| Formula | Symmetry | Theory | Result | observed |
|---|---|---|---|---|
| BaCu2F8 | I422, tetragonal | r2SCAN | linear pressure coefficient of E_g -8.9 meV/GPa; calculated V(dE_g/dV) 0.22 eV; calculated derivative of the smallest direct gap with respect to ln V 0.04 eV; inverse volume compressibility 25.1 GPa | - |
| Ag2HgCdF8 | F222 | r2SCAN | ⟨V_Bader⟩(Ag) 15.0 Å^3; ⟨V_Bader⟩(Hg) 17.1 Å^3; ⟨V_Bader⟩(Cd) 13.8 Å^3; ⟨V_Bader⟩(F) 12.9 Å^3 | - |
| Eu2Pt2In | C2/c | r2SCAN | mean Bader charge on europium atoms 1.31 e; mean Bader charge on platinum atoms -1.30 e; mean Bader charge on indium atoms -0.02 e | - |
| O3-NaFeO2 | - | HSE06 | size of the largest magnetic moment inside any iron atomic sphere 4.07 μ_B; size of the largest magnetic moment inside any oxygen atomic sphere 0.32 μ_B | NaFeO2 (β, Pna21): ordered moment 4.2 μB (for Fe, 290 K) |
| ordered Bi2Te1.5Se1.5 | R3m, rhombohedral | r2SCAN+rVV10 | occupied Te 5p band centre relative to the VBM -2.20 eV; occupation n_4p per Se atom 4.6; occupied Se 4p band centre relative to the VBM -2.54 eV | - |
| La2Pd3Sn4Ge | P-4m2, tetragonal | r2SCAN | shortest Pd–Sn bond length 2.58 Å; shortest Sn–Ge bond length 2.73 Å; shortest La–Pd bond length 3.51 Å | - |
| MgPdAl | Imma | r2SCAN | atomic volume 17 Å3/atom | - |
| Y2CuGa3 | P3m1, trigonal | r2SCAN | spectral position of the reflectivity minimum 400 nm; reflectivity at the dip wavelength 45 % | - |
| In3V2F9 | R-3c, rhombohedral | r2SCAN+U | ⟨V_Bader⟩(In) 28.3 Å^3; ⟨V_Bader⟩(V) 7.9 Å^3; ⟨V_Bader⟩(F) 14.9 Å^3 | - |
| CaCoF4 | I41/a, tetragonal | HSE06 | calculated E_gap 5.9 eV | - |
| Ca2MgN2 | P21/c | r2SCAN | elastic constant C46 34.1 GPa | - |
| Ti2IrPd2PtAl2 | P-4m2, tetragonal | r2SCAN | spectral position of the reflectivity minimum 430 nm; reflectivity at the dip wavelength 39 % | - |
| PbPrO2Cl | P21/m, monoclinic | r2SCAN | m_e*[010] 0.55 m₀; electron effective mass m_e* at 2° from the (001) normal 1.3 m₀; electron effective mass m_e* at 2° from a 3.7 m₀ | - |
| BaEuMgAs2 | Cmc21, orthorhombic | r2SCAN+rVV10 | plasma energy ħω_p 0.43 eV; Fermi velocity v_F (rms) 1.47 ×10⁵ m/s; ρλ 511 ×10⁻¹⁶ Ω m²; lowest free-carrier plasma energy 0.27 eV; max. plasma freq. 0.60 eV; product of resistivity and electron mean free path along the most favourable axis 315 ×10⁻¹⁶ Ω m² | - |
| Bi5Sb7 | Cm, monoclinic | r2SCAN+rVV10 | occupation n_6s per Bi atom 1.9; band center ε_6s − E_F of occupied Bi states -11.18 eV; occupation n_6p per Bi atom 3.0; band center ε_6p − E_F of occupied Bi states -3.29 eV; occupation n_5s per Sb atom 1.8; band center ε_5s − E_F of occupied Sb states -9.26 eV | - |
| Mn4ZnSnC2 | P-6m2 | r2SCAN | ⟨V_Bader⟩(Mn) 10.4 Å^3; ⟨V_Bader⟩(Zn) 16.8 Å^3; ⟨V_Bader⟩(Sn) 21.4 Å^3; ⟨V_Bader⟩(C) 10.1 Å^3 | - |
| BaSnS3 | C2/c | r2SCAN+rVV10 | shortest Sn–S bond length 2.50 Å; shortest Ba–S bond length 3.16 Å | - |
| Ba2IrGa | R3m, rhombohedral | r2SCAN+rVV10 | net magnetization 0.1 μ_B/atom | - |
| Fr2YbBr4 | I4/mmm, tetragonal | r2SCAN+rVV10 shifted to the HSE06 gap | refractive index n (λ → ∞) 1.70; optical permittivity ε_opt 2.88; index of refraction n for 589 nm light 1.74; long-wavelength Δn 0.011; birefringence at 589 nm 0.016; direct absorption onset at α = 1 μm⁻¹ 3.34 eV | - |
| BaAu5 | P6/mmm, hexagonal | r2SCAN | shortest Au–Au bond length 2.82 Å; shortest Ba–Au bond length 3.37 Å | - |
| Co3Ni | Pm-3m, cubic | r2SCAN | ΔE_f 0.0 eV/atom | - |
| Rb2AgSnBr5 | Cmc21, orthorhombic | HSE06 | calculated min. direct gap 3.19 eV; calculated E_g^SOC 2.97 eV; calculated direct band gap with SOC 3.11 eV | - |
| PtTeSe | P3m1, trigonal | r2SCAN+rVV10 | atomic volume 23 Å3/atom | - |
| Sr3Y2BiCu3FeO12 | Amm2 | r2SCAN+U | valence band effective density of states N_v at 300 K 5.2e+19 cm^-3; VB1–VB2 splitting in the spin channel of the VBM 0.50 eV; magnitude of the VBM offset between spin channels 0.00 eV | - |
| CaNi2As2 | I4/mmm, tetragonal | r2SCAN | spectral position of the reflectivity minimum 430 nm; reflectivity at the dip wavelength 29 % | - |
| La6Zn5Ge | Cmmm, orthorhombic | r2SCAN | atomic volume 26 Å3/atom | - |
| Hf2Mo4Ga3C3 | C2/c | r2SCAN | partial DOS of Hf 5d states at E_F per eV and Hf atom 0.39; partial DOS of Mo 4d states at E_F per eV and Mo atom 0.90; partial DOS of Ga 4s states at E_F per eV and Ga atom 0.031; partial DOS of Ga 4p states at E_F per eV and Ga atom 0.17; partial DOS of C 2p states at E_F per eV and C atom 0.12 | - |
| CsAgSb2Cl8 | P-1, triclinic | r2SCAN+rVV10 | V_zz(Sb) -21.8 ×10²¹ V/m²; EFG asymmetry parameter η at the Sb site 0.41; size of the Sb NMR quadrupolar coupling C_Q 287 MHz; frequency of the uppermost Sb NQR line 83.4 MHz | - |
| La2MgRh4Ge3 | P-4m2, tetragonal | r2SCAN | ρλ along the worst axis 21.8 ×10⁻¹⁶ Ω m² | - |
| Ba2NpCmO6 | Fm-3m, cubic | r2SCAN | atomic volume 17 Å3/atom | - |
| LaCo2SbN | Cmcm, orthorhombic | r2SCAN | elastic constant C44 60.0 GPa; elastic constant C55 78.9 GPa; elastic constant C66 62.4 GPa | - |
| KSiF5 | Imm2, orthorhombic | r2SCAN | shortest Si–F bond length 1.61 Å; shortest K–F bond length 2.66 Å | - |